Within rev-vdW-DF2, the reaction CH2CHCCH2O* → CHCHCCH2O* + H* on Ru(10-15) is found to have a C-H distance in the transition state (breaking bond) of 1.54 Å, a magnitude of the transition state's imaginary frequency (rigid slab) of 797 cm-1, a net Bader charge on the adsorbate in the transition state of -1.15 e and a zero-point correction to the forward barrier of -0.15 eV.
Within rev-vdW-DF2, the elementary step Mo(CH2CHCH2)* + O* → Mo(CH2CCH2)* + OH* on Mo(111) is found to have a C-H distance in the transition state (breaking bond) of 1.37 Å, a H-O distance in the transition state (forming bond) of 1.26 Å, a magnitude of the transition state's imaginary frequency (rigid slab) of 1292 cm-1, a net Bader charge on the adsorbate in the transition state of -1.26 e and a zero-point correction to the forward barrier of -0.17 eV.
the reaction CCHCHCHC* → CCHCHCC* + H* on Ir(211) was studied in rev-vdW-DF2, where its C-H distance in the transition state (breaking bond) equals 1.61 Å, its magnitude of the transition state's imaginary frequency (rigid slab) equals 949 cm-1, its net Bader charge on the adsorbate in the transition state equals -0.82 e and its zero-point correction to the forward barrier equals -0.17 eV.
the elementary step CH2C(O)CHC(CH2)O* + O* → CH2C(O)CHC(CH)O* + OH* on Rh(211) was studied in rev-vdW-DF2, where its C-H distance in the transition state (breaking bond) equals 1.61 Å, its H-O distance in the transition state (forming bond) equals 1.11 Å, its magnitude of the transition state's imaginary frequency (rigid slab) equals 751 cm-1, its net Bader charge on the adsorbate in the transition state equals -1.41 e and its zero-point correction to the forward barrier equals -0.16 eV.